Calculations on V_O in a monoclinic-HfO2(010) stack between TiN(001) electrodes (2.0 Å from the electrode's outer plane at interface 1, at a site bonded to 3 Hf + 1 Ti, 9.4×10¹³ per cm²) with PBEsol (remark: one site in one model; not checked against measurements) yield a formation energy at the Fermi energy of the electrode, using the O2 molecule as the chemical potential reference of 5.48 eV, an E_scav of this O onto an interior N site of the electrode, that N pushed towards or into the interface (negative = favourable) of 5.43 eV, an oxygen scavenging energy of this site, with the O filling an existing N vacancy of the electrode (negative = favorable) of 1.23 eV and a ΔE for O transfer from this site to the nearest interface (negative = exothermic) of -0.01 eV.
Calculations on In-site Be (Be_In) in bixbyite indium(III) oxide (on the In site with 6 O neighbours at a mean 2.19 Å, net spin 1 μB at charge 0 and 0 μB at charge -1) with HSE06 + one-dimensional multiphonon theory (remark: the same atoms are lower as another defect; the carrier changes its orbital on the way; such values missed their lab check badly, and real capture can be far faster) yield a direct NMP electron capture cross section, 300 K, charge state 0 of 2.6e-18 cm², a direct NMP electron capture cross section, 150 K, charge state 0 of 2.6e-18 cm², a direct NMP electron capture cross section, 450 K, charge state 0 of 2.4e-18 cm², a nonradiative electron capture coefficient at 300 K, direct multiphonon emission, for a center initially in charge state 0 of 6.5e-11 cm³/s and a local Arrhenius activation energy of the electron-capture cross-section σn at about 300 K, trap charge 0 before capture of 0.00 eV.